Relaxed structures from a DFT study of the reaction Si3H8* → SiH3SiHSiH3* + H* on Si-terminated NbSi2(10-12) precovered with 7.8 CH3O per nm²

They can include metastable forms and reference structures, such as a clean host or a free molecule. Learned potentials proposed many of the starting structures, and made any amorphous part.

A slab (C12H36Nb27O12Si60), relaxed in rev-vdW-DF2 with the first 45 atoms held:
147
Lattice="14.3393 0 0 -4.658 10.7008 0 0 0 27.5" pbc="T T F"
Si 10.837 1.617 6
Si 6.56 2.243 6.037
Si -0.275 5.184 6
Si 9.787 5.81 6.037
Si 2.952 8.751 6
Si -1.325 9.377 6.037
Si 13.782 0.504 6.487
Si 2.67 4.071 6.487
Si 5.897 7.638 6.487
Nb 8.364 0.541 6.881
Si 4.105 1.081 6.863
Nb 11.592 4.108 6.881
Si 7.332 4.648 6.863
Nb 0.479 7.674 6.881
Si 10.559 8.215 6.863
Nb 0.284 2.986 7.313
Nb 3.511 6.553 7.313
Nb 6.738 10.12 7.313
Nb 1.702 0.082 7.744
Nb 4.929 3.648 7.744
Nb 8.156 7.215 7.744
Si 9.119 3.031 7.763
Si -1.993 6.598 7.763
Si 1.234 10.165 7.763
Si 12.238 1.901 8.138
Si 1.126 5.468 8.138
Si 4.353 9.035 8.138
Si 6.803 2.023 8.588
Si 2.526 2.649 8.626
Si 10.03 5.59 8.588
Si 5.753 6.216 8.626
Si -1.082 9.157 8.588
Si 8.981 9.783 8.626
Si 9.748 0.911 9.076
Si -1.364 4.478 9.076
Si 1.863 8.045 9.076
Nb 4.331 0.947 9.47
Si 0.071 1.487 9.451
Nb 7.558 4.514 9.47
Si 3.298 5.054 9.451
Nb 10.785 8.081 9.47
Si 6.525 8.621 9.451
Nb 10.589 3.393 9.901
Nb -0.523 6.96 9.901
Nb 2.704 10.526 9.901
Nb 12.019 0.501 10.309
Si 5.098 3.434 10.323
Nb 0.907 4.068 10.309
Si 8.325 7.001 10.323
Nb 4.134 7.635 10.309
Si -2.787 10.568 10.323
Si 8.224 2.286 10.696
Si 11.451 5.854 10.696
Si 0.339 9.421 10.696
Si 2.727 2.449 11.239
Si 12.816 3.059 11.246
Si 5.954 6.015 11.239
Si 1.703 6.626 11.246
Si 9.181 9.583 11.239
Si 4.93 10.193 11.246
Si 5.728 1.355 11.723
Si 8.955 4.922 11.723
Si -2.158 8.489 11.723
Nb 0.302 1.407 11.989
Nb 3.529 4.974 11.989
Nb 6.757 8.541 11.989
Si 10.418 1.875 12.094
Si -0.694 5.442 12.094
Si 2.533 9.009 12.095
Nb 3.366 0.224 12.413
Nb 6.594 3.79 12.413
Nb 9.82 7.358 12.413
Si 12.082 0.34 12.948
Nb 7.963 0.827 12.873
Si 0.97 3.907 12.948
Nb 11.19 4.394 12.873
Si 4.196 7.473 12.948
Nb 0.078 7.961 12.873
Si 4.232 2.814 13.139
Si 7.459 6.381 13.139
Si -3.653 9.948 13.14
Si 8.87 3.143 13.443
Si -2.243 6.711 13.442
Si 0.985 10.278 13.442
Si 13.423 1.95 14.124
Si 2.309 5.517 14.123
Si 5.536 9.081 14.123
O 3.661 1.631 14.288
O 6.891 5.197 14.288
O 10.115 8.766 14.289
O 12.476 3.365 14.532
O 1.361 6.932 14.531
O 4.59 10.497 14.532
O 6.552 0.354 14.687
O 9.779 3.921 14.686
O -1.335 7.49 14.686
H 10.44 1.392 15.165
H 1.873 2.243 15.177
H -0.669 4.961 15.162
H 5.098 5.788 15.18
H 2.554 8.525 15.168
H 8.328 9.383 15.176
C 2.852 1.826 15.452
C 6.084 5.387 15.454
C 9.305 8.962 15.452
C 9.703 0.684 15.575
C -1.408 4.256 15.573
C 1.811 7.822 15.574
O -0.458 1.457 15.671
O 2.768 5.025 15.67
O 5.993 8.586 15.67
H 5.955 2.017 15.786
H 9.19 5.577 15.798
H -1.919 9.144 15.804
H 2.693 0.841 15.92
C 6.115 0.933 15.913
H 5.942 4.404 15.929
C 9.347 4.492 15.917
H 12.063 4.813 15.948
H 9.142 7.978 15.919
C -1.771 8.057 15.918
H 0.941 8.382 15.942
H 8.835 1.238 15.954
H 3.371 2.502 16.148
H 6.595 6.075 16.144
H 9.824 9.637 16.15
H 5.172 0.465 16.238
H 8.404 4.025 16.241
H -2.719 7.594 16.234
H 10.169 0.116 16.392
H -0.945 3.691 16.393
H 2.267 7.257 16.398
H 6.884 0.759 16.682
H 12.138 1.957 16.743
H 1.47 3.795 16.74
H 10.117 4.311 16.683
H 1.028 5.522 16.75
H 4.67 7.359 16.713
H -1.006 7.866 16.687
H 12.589 0.233 16.754
C 12.992 1.259 16.763
C 1.879 4.819 16.76
C 5.098 8.374 16.755
H 4.262 9.093 16.759
H 13.552 1.413 17.7
H 2.44 4.959 17.699
H 5.661 8.483 17.697
